r2SCAN predicts that a (110)-oriented surface of Ga5Ni (I4/mcm) (outermost layer Ga, subsurface NiGa) has a work function Φ of 4.1 eV. HSE06 on a learned potential's paths predicts that Li vacancy (V_Li) diffusion in KLiTe (P4/nmm) (ion charge: 1, path: the easiest) has a barrier height for migration of 0.62 eV. HSE06 gives a (100)-oriented surface of antiperovskite Mg3NSb (outermost layer a half layer of MgSb, subsurface Mg2N, from the bulk band edges) a VBM depth below vacuum of 4.8 eV. r2SCAN predicts that a v_V⁰ center in C2SiV4 (Cmcm) (Wyckoff position 4c at (0, 0.42, 0.25), V-rich limit) has an E_f (unrelaxed) of 3.09 eV and a total moment difference (final − initial) of 0.0 μB. r2SCAN predicts that the (11-1) surface of BiMoO4F (C2/m) (ending in O over Mo, O and 2 O, from the bulk band edges) has an EA of 4.8 eV. r2SCAN+rVV10 gives a dilute Sr impurity in Bi2In2Y5 (Cmce) (remark: it replaces Y) a heat of solution ΔH_sol at the solubility limit of 0.28 eV and a relaxation volume ΔV_rel of 10.4 Å³ per solute atom. r2SCAN predicts that the (110) surface of Ag2CuAsS4 (I-4) (ending in half a plane of AgCu over S, from the bulk band edges) has a VBM depth below vacuum of 5.5 eV. r2SCAN+rVV10 predicts that an excess electron self-trapped as a small polaron in antimony phosphate (P21/m) has an E_trap of 1.00 eV, an energy level below the conduction band minimum of 2.83 eV, a structural distortion energy ΔE_dist of 1.83 eV and a hopping activation energy Ea of 0.50 eV. HSE06 gives the (100) surface of Mg4TeSe2S (P-4m2) (ending in Mg2TeS over Mg2Se2, from the bulk band edges) a VBM depth below vacuum of 6.2 eV. HSE06 predicts that an O_i center in Li4O5U (I4/m) has a charge-state transition level (2+/1+) referenced to the VBM of 0.27 eV, a charge-state transition level (2+/1+) under the CBM of 3.76 eV, a charge-state transition level (1+/0) referenced to the VBM of 0.65 eV, a charge-state transition level (1+/0) under the CBM of 3.38 eV, a charge-state transition level (0/2-) referenced to the VBM of 3.19 eV and a charge-state transition level (0/2-) under the CBM of 0.84 eV. HSE06 predicts that W on N's site in Mg3WN4 (Pmn21) (site 2a at 0 0.83 0.14) (remark: further charges may be stable) has a charge-state transition level (2+/1+) referenced to the VBM of 2.74 eV, a charge-state transition level (2+/1+) under the CBM of 2.08 eV, a charge-state transition level (1+/1-) referenced to the VBM of 3.42 eV, a charge-state transition level (1+/1-) under the CBM of 1.41 eV, a charge-state transition level (1-/2-) referenced to the VBM of 3.99 eV and a charge-state transition level (1-/2-) under the CBM of 0.84 eV. HSE06 gives a V_Cu center in CuS7SiY3 (P63) (remark: further charges may be stable) a charge-state transition level (1+/1-) referenced to the VBM of 0.31 eV and a charge-state transition level (1+/1-) under the CBM of 2.44 eV. r2SCAN gives a (010)-oriented surface of GeMg2N4Sn (Pmn21) (outermost layer Mg2N2, subsurface SnGeN) a filled surface-state position with respect to the VB maximum of 0.16 eV and a tensile surface stress τ averaged over in-plane directions of -0.3 N/m. r2SCAN predicts that the C_N-Mg_Al associate in wurtzite aluminum nitride (remark: C_N–Mg_Al(+4) can rearrange into a lower defect; C_N–Mg_Al(+4) may not be converged; C_N(+4) may not be converged) has a complex binding energy for C_N⁴⁺ + Mg_Al⁰ ⇌ (C_N-Mg_Al)⁴⁺ (positive = bound) of 2.54 eV. r2SCAN gives the F_O-Ga_Mg associate in periclase (magnesium oxide) an E_rel (lowest found at r = 3.64 Å, q = +2, zero at the nearest pair) of -0.26 eV and an E_rel (lowest found at r = 4.7 Å, q = +2, zero at the nearest pair) of -0.27 eV. RPA+ on r2SCAN's orbitals predicts that Ar_i diffusion in bixbyite yttrium oxide (charge state 0) (remark: this method missed its lab check) has a barrier to long-range migration in 3D of 1.88 eV. HSE06 gives a V_Y center in YGG (yttrium gallium garnet) a charge-state transition level (2-/3-) referenced to the VBM of 1.84 eV and a charge-state transition level (2-/3-) under the CBM of 3.51 eV. r2SCAN gives a (001)-oriented surface of GeNb5 (Cmmm) (outermost layer Nb2Ge, subsurface 3 Nb and, on the other side, outermost layer 3 Nb, subsurface Nb2Ge) a mean E_surf of 2.39 J/m2 and a directionally averaged mean tensile surface stress f of 3.3 N/m. r2SCAN gives a (110)-oriented surface of AgAlGe2O6 (C2/c) (outermost layer O, subsurface Ag) an E_surf of 1.1 J/m2. r2SCAN+rVV10 predicts that a V_Se⁰ center in Bi3Se4 (R-3m) (Wyckoff position 6c at (0, 0, 0.29), Se-rich limit) (remark: ends as Bi on Se's site beside a vacancy of Bi) has an E_f (unrelaxed) of 2.42 eV. HSE06 gives the C_O-F_O associate in cubic indium oxide (remark: C_O–F_O(+7) may not be converged) a total magnetisation (charge state +7) of 0 μB. r2SCAN gives a disordered solid solution of Ta0.25Zr0.75Ir3 (Pm-3m) a cell volume per atom of 15 Å³/atom. r2SCAN predicts that skutterudite As12LaRu4 has a shortest Ru–As distance of 2.46 Å and a shortest La–As distance of 3.26 Å. r2SCAN predicts that a (001)-oriented surface of Ga2PdTm (Cmcm) (outermost layer Ga, subsurface TmPd) has an outward displacement of the outermost Ga atoms relative to the slab centre of -0.22 Å. HSE06 predicts that O vacancy in Sr4SbAsO (I4mm) (remark: further charges may be stable) has a charge-state transition level (2+/1+) referenced to the VBM of 0.14 eV, a charge-state transition level (2+/1+) under the CBM of 1.60 eV, a charge-state transition level (1+/0) referenced to the VBM of 1.47 eV and a charge-state transition level (1+/0) under the CBM of 0.27 eV. r2SCAN predicts that a (110)-oriented surface of AuBaGa (P213) (outermost layer Ba, subsurface AuBaGa) has an E_surf of 0.7 J/m2. r2SCAN with HSE06 band edges gives a V_B center in BO12S3Y (C2/c) (remark: further charges may be stable) a charge-state transition level (2+/1+) referenced to the VBM of 0.92 eV, a charge-state transition level (2+/1+) under the CBM of 6.64 eV, a charge-state transition level (1+/1-) referenced to the VBM of 1.71 eV, a charge-state transition level (1+/1-) under the CBM of 5.85 eV, a charge-state transition level (2-/3-) referenced to the VBM of 4.16 eV and a charge-state transition level (2-/3-) under the CBM of 3.40 eV. r2SCAN predicts that the Ni–S antisite pair in pyrite-type nickel disulfide (charge: 0) has a formation energy of a close antisite pair of 4.45 eV. r2SCAN with HSE06 band edges predicts that an O_i center in Ca2O8Se3 (P-1) (under the most favorable growth conditions for the defect) (remark: further charges may be stable) has a formation energy (charge +2, Fermi level at VBM) of 1.22 eV, a formation energy (charge 0, Fermi level at VBM) of 1.12 eV, a formation energy (charge -1, Fermi level at VBM) of 3.77 eV and a formation energy (charge -2, Fermi level at VBM) of 6.53 eV. r2SCAN+rVV10 gives tellurium disulfide (P-3m1) a single-layer electron affinity of 5.46 eV, a layer thickness between outermost atomic planes of 3.09 Å, a layer strain upon isolation from the bulk of -0.2 %, a layer-to-layer distance in the crystal of 5.90 Å and a closest interlayer contact distance of 3.56 Å. r2SCAN with HSE06 band edges gives Sb on Te's site in Na2Te2O5 (C2/c) (site 8f at 0.19 0.41 0.45) a charge-state transition level (0/1-) referenced to the VBM of 1.47 eV and a charge-state transition level (0/1-) under the CBM of 2.62 eV. PBE0 predicts that Si on Ga's site next to Zn on Ga's site in beta-Ga2O3 (C2/m) has a complex binding energy for Si_Ga¹⁺ + Zn_Ga⁰ ⇌ (Si_Ga-Zn_Ga)¹⁺ (positive = bound) of 0.28 eV and a complex binding energy for Si_Ga¹⁺ + Zn_Ga¹⁻ ⇌ (Si_Ga-Zn_Ga)⁰ (positive = bound) of 0.54 eV.